SnZnO₂ in P4mm, tetragonal
functional: LDA
electron effective mass: 0.35 m_e

nickel monoboride in P6₃/mmc, hexagonal, +3% biaxial strain in the (0001) plane
functional: PBEsol
calculated bandgap: 0.00 eV
lab value: unstrained NiB (Cmcm): band gap = 0 eV (metallic, no gap)

ZnGa2Se4 in Fmm2
functional: PBEsol
cell volume per atom: 23.5 A^3/atom

CoCu in P6̄m2, hexagonal
functional: LAK
mean density of states in a window of roughly ±0.2 eV centred on EF: 0.438 states/eV per atom
Fermi-surface average of vF: 5.668 10⁵ m/s
electron spin polarization in an energy window around EF: -40.57 %
maximum atom-resolved spin moment: 1.911 μB

MoReS₂Te₂ in P6̄m2, hexagonal
functional: LDA
mean density of states in a window of roughly ±0.2 eV centred on EF: 0.351 states/eV per atom

Pt₁₀GaAlP₂ in Pmmm, orthorhombic, +3% uniaxial strain along [100]
functional: WC
mean density of states in a window of roughly ±0.4 eV centred on EF: 0.204 states/eV per atom

Mn3PdN in P-4m2
functional: MACE-MPA-0 (machine-learned potential)
remark: doubtful
enthalpy of formation: -0.29 eV/atom

Pb2CuTeO6 in I4/m, +2% biaxial strain in the (001) plane
functional: PBEsol
remark: doubtful: the gap is so narrow that the bands may be inverted
directionally averaged hole effective mass (harmonic mean): 1.033 m_e

NbHfO₄ in Cmmm, orthorhombic
functional: LDA
mean density of states in a window of roughly ±0.2 eV centred on EF: 0.499 states/eV per atom

Ru₃Sb in Pm3̄m, cubic
functional: PBEsol
compression modulus: 258 GPa

CuAu-ordered AlGaAs₂ in P4̄m2, tetragonal
functional: PBE+D4
calculated bandgap: 1.06 eV

In2Al4N3Sb3 in P3m1, at 6 GPa
functional: r2SCAN+rVV10
lattice parameter a: 3.151 Å
c-axis length: 24.22 Å
ρ: 5.938 g cm⁻³
avg. NN distance rNN: 2.227 Å
minimum first-shell coordination distance d_min of Sb: 2.768 Å
maximum distance from Sb to its first-shell neighbors: 3.151 Å

PbTiN2 in P4/nmm
functional: rSCAN
remark: doubtful
electron effective mass: 0.34 m_e

L10 CoPd, -1% biaxial strain in the (001) plane
functional: MACE-MPA-0 (machine-learned potential)
cell volume per atom: 13.3 A^3/atom

InAlO₃ in P6₃/mmc, hexagonal, on the lattice of InGaO3
functional: PET-MAD-S 1.6 (machine-learned potential)
C44: 114.1 GPa
Poisson's ratio (Voigt–Reuss–Hill average): 0.261
polycrystalline longitudinal sound velocity: 7.184 km s⁻¹
transverse elastic wave velocity in the polycrystal: 4.086 km s⁻¹
ΘD (elastic): 599.3 K

B₂CoNi in P4/mmm, tetragonal
functional: r2SCAN
magnetic moment per atom: 0.21 μ_B/atom

lithium metagallate in P6₃/mmc, hexagonal
functional: PBE
ρ: 4.027 g cm⁻³
avg. NN distance rNN: 1.838 Å
lattice parameter a: 3.032 Å
c-axis length: 11.25 Å
⟨d⟩ from the Li site to its 2 NNs: 1.772 Å
lab value: LiGaO2 (orthorhombic, class 2mm, Pna21): density = 4.19 g/cm³

MgP₂ZrS₆, two-dimensional crystal
functional: PBEsol
total DOS at the Fermi energy: 0.510 states/eV per atom

Ga₄Al₃N₄Sb₃ in Cm, monoclinic
functional: PBEsol
⟨d⟩ from the Sb site to its 4 NNs: 2.814 Å

Fe₃Co₆InAl₂ in Immm, orthorhombic
functional: RPBE
mean density of states in a window of roughly ±0.4 eV centred on EF: 0.415 states/eV per atom
electron spin polarization in an energy window around EF: 0.94 %
maximum atom-resolved spin moment: 2.826 μB

InGaSnO₅ in P2/m, monoclinic, -3% biaxial strain in the (001) plane
functional: PBE
maximum distance from Sn to its first-shell neighbors: 2.169 Å
lattice strain Δd/d0 of the (001) planes: 3.082 %

tetrachlorostannane in P2/c, monoclinic
functional: r2SCAN+D3(BJ)
minimum first-shell coordination distance d_min of Cl: 2.322 Å
maximum distance from Cl to its first-shell neighbors: 2.596 Å

Ta3SiC4 in P-43m, +1.5% shear strain between [001] and [110]
functional: PBEsol
avg. NN distance rNN: 1.975 Å
minimum first-shell coordination distance d_min of Ta: 2.077 Å
maximum distance from Ta to its first-shell neighbors: 2.087 Å

LiMgIn2 in F-43m, at 6 GPa
functional: PET-OMAD-S (machine-learned potential)
cell volume per atom: 19.4 A^3/atom